{"formula": "elementary step N₂O* → NO* + N* on CH₂CHCH₂-covered Mo(110) with 2.7 preadsorbed CH₂CHCH₂ per nm²", "case": "periodic surface cell of 1.12 square nanometres", "xc": "rev-vdW-DF2", "N-N distance in the transition state (breaking bond) [Å]": 1.82, "magnitude of the transition state's imaginary frequency (rigid slab) [cm-1]": 348, "net Bader charge on the adsorbate in the transition state [e]": -1.81, "zero-point correction to the forward barrier [eV]": -0.03}
{"formula": "amorphous Ga-Zn oxide (Ga:Zn = 1:1)", "case": "Ga atom (bonded to 5 O at 1.83 to 2.19 Å), defect-free, quenched sample 4", "xc": "HSE06 on r²SCAN geometries", "remark": "such values missed their lab check; a learned potential made the glass", "quadrupole coupling C_Q of ⁷¹Ga [MHz]": -18.0}
{"formula": "amorphous indium gallium zinc oxide with an atomic ratio of In:Ga:Zn = 1:3:2", "case": "O atom (bonded to 1 In, 1 Ga and 1 Zn; 3.77 Å from the defect) at interstitial H (charge -1; as H on metal; nearest metals Ga at 1.6 Å, Zn at 2.3 Å, Zn at 2.4 Å, Ga at 2.7 Å and Zn at 3.1 Å)", "xc": "LAK on r²SCAN geometries", "remark": "such values missed their lab check; a learned potential made the glass; usually not the lowest form at this charge", "quadrupole coupling C_Q of ¹⁷O [MHz]": 6.04}
{"formula": "amorphous SiO₂ with 4.1 OH/nm²", "case": "band of the antisymmetric deformation of CH3 bonded to Si (4 modes per cell) at the reacting site after the step O-H* + SiMe3(NEt2) → O-SiMe2(NEt2)* + CH4, slab model with a cell area of 1.5 nm²", "xc": "rev-vdW-DF2", "remark": "not checked against measurements; one small patch, and a learned potential made the glass; the product may have lower forms", "infrared intensity (per cell, field normal to the surface) [km/mol]": 6.5}
{"formula": "H₃PO₄-assisted hydrolysis of the Si–O bond in the SiO₂ cluster model SiF₃-OSi(OSiH₃)₃ in aqueous solution", "case": "microsolvated by 3 extra waters, 1 mol/L etchant, associative route", "xc": "ωB97M-V/SMD//B3LYP-D4", "remark": "this method missed its lab check; no saddle was found, so a constrained structure stands in for it", "electronic energy of the first transition state relative to the separated reactants (Si-O forms) [kJ/mol]": -39.8}
{"formula": "a single Bi adatom on Si(100)-(2×1), with one Cl on each dimer atom", "xc": "r²SCAN+rVV10", "remark": "this method missed its lab check on barriers; the adatom is metastable, as it's lower once it enters or rearranges the surface", "hopping diffusion barrier in the easiest direction [eV]": 0.035, "hopping diffusion barrier in the second easiest direction [eV]": 0.050}
{"formula": "gas-phase ligand-exchange reaction AlF₃ + SiCl(CH₃)₃ → AlClF₂ + SiF(CH₃)₃", "xc": "transition-state theory with Eckart tunneling on ωB97M-V//ωB97X-D3(BJ)", "remark": "not checked against measurements; overstated, as the saddle lies below the reactants", "log10 of the rate constant in cm³ molecule⁻¹ s⁻¹ (100 °C, high-pressure limit)": -11.2, "log10 of the rate constant in cm³ molecule⁻¹ s⁻¹ (200 °C, high-pressure limit)": -11.9, "log10 of the rate constant in cm³ molecule⁻¹ s⁻¹ (300 °C, high-pressure limit)": -12.3, "log10 of the rate constant in cm³ molecule⁻¹ s⁻¹ (400 °C, high-pressure limit)": -12.6}
{"formula": "monoclinic ZrO₂", "case": "substitutional ruthenium impurity at the zirconium site, charge -1, spin 1/2, about C1 symmetry, nucleus: Zr with 7 O at 2.05 to 2.27 Å, 3.17 Å from the atom with the most spin", "xc": "PBEsol on HSE06 geometries", "net spin on the atom (in its Voronoi cell) [electrons]": 0.002}
{"formula": "aqueous hydrolysis of the silicon model compound SiH₂(SiH₃)-SiH₃ at the Si-Si bond", "case": "no additional explicit waters, 1 M etchant, direct pathway without adduct formation", "xc": "PBE0-D3(BJ)/SMD//B3LYP-D4", "remark": "this method missed its lab check", "Gibbs energy of the reactant complex relative to the separated reactants (25 °C) [kJ/mol]": 10.0, "Gibbs energy of the transition state relative to the separated reactants (Si-O forms, Si-Si breaks and H transfer, 25 °C) [kJ/mol]": 176.7, "Gibbs energy of the product complex relative to the separated reactants (25 °C) [kJ/mol]": -28.8}
{"formula": "2×1-reconstructed (100) face of germanium with each row consisting of identically oriented SH–Ge–Ge–H dimers", "case": "band of the antisymmetric deformation of CH3 bonded to N (12 modes per cell) at the reacting site after the step S-H* + Hf(NMe2)4 → S-Hf(NMe2)3* + HNMe2, slab model with a cell area of 1.3 nm²", "xc": "PBEsol", "remark": "the product may have lower forms", "harmonic wavenumber (intensity-weighted mean) [cm-1]": 1420}
{"formula": "clean Si(001)-2x1 with its in-plane lattice constant changed by −3.0%", "case": "neutral S atom on Si's site, 2.22 nm² simulation cell", "xc": "RPBE//r²SCAN+rVV10", "remark": "r2SCAN+rVV10 missed its lab check; its electronic state is in doubt; may include the trapping of the dopant's carrier", "segregation energy from the ninth atomic layer to the third atomic layer (under a dimer row) (negative if favourable) [eV]": -1.00, "segregation energy from the ninth atomic layer to the sixth atomic layer (negative if favourable) [eV]": -0.08}
{"formula": "protonolysis reaction MoI₄ + HN(CH₃)₂ → Mo(N(CH₃)₂)I3 + HI in the gas phase", "xc": "r²SCAN-D4//ωB97X-D3(BJ)", "remark": "the same calculation in ωB97M-V missed its lab check on activation energies; the saddle lies below the separated products", "activation enthalpy at 298 K (from separated reactants, triplet path) [kJ/mol]": 15.7}
{"formula": "C-type Y₂O₃", "case": "substitutional tin impurity at the yttrium site, charge -2, spin 1/2, on the Y site with 6 O at a mean 2.28 Å, about C3 symmetry, nucleus: O with 4 Y at 2.26 to 2.32 Å, 4.64 Å from the atom with the most spin, mean of 3 alike", "xc": "HSE06", "remark": "this charge is never the stable one", "principal ¹⁷O hyperfine value (smallest in size) [MHz]": -0.65, "principal ¹⁷O hyperfine value (middle in size) [MHz]": -0.68, "principal ¹⁷O hyperfine value (largest in size) [MHz]": -1.28, "core-polarization part of the isotropic ¹⁷O hyperfine coupling [MHz]": 0.08}
{"formula": "a shorted capacitor of wurtzite Ga0.67Sc0.33N (0001) between Si-ended CoSi2(111) electrodes", "case": "8 cation planes thick, ordered alloy with zigzag chains of the rarer cation, fluorite-type CoSi2 strained to fit the film, abrupt single-domain model", "xc": "LDA on r²SCAN+rVV10 geometries", "remark": "not checked against measurements", "out-of-plane electric field in the film (negative if it opposes the polarization) [MV/cm]": 3.0}
{"formula": "amorphous indium gallium zinc oxide with an atomic ratio of In:Ga:Zn = 1:1:4", "case": "Zn atom (neighbours O at 1.83, 2.02, 2.07 and 2.07 Å; nearest metal Zn at 2.60 Å; 2.44 Å from the defect) at interstitial H (charge +1; as a hydroxyl; nearest metals Zn at 2.4 Å, Zn at 2.4 Å, Zn at 2.5 Å, Zn at 2.7 Å and In at 2.7 Å)", "xc": "LAK on r²SCAN geometries", "remark": "such values missed their lab check; a learned potential made the glass; the sign means little, as η is near 1", "quadrupole coupling C_Q of ⁶⁷Zn [MHz]": 29.0, "field-gradient asymmetry η": 0.95}
{"formula": "reaction IrCp(CO)2* → IrCp(CO)* + CO* on Ir(211) precovered with 7.7 O per nm²", "case": "periodic surface cell of 1.82 square nanometres", "xc": "rev-vdW-DF2", "remark": "this method missed its lab check on clean surfaces' barriers", "energy of the transition state relative to the gas-phase reactant [eV]": -2.09, "energy of the transition state less that on the clean surface, both relative to the gas [eV]": 2.73}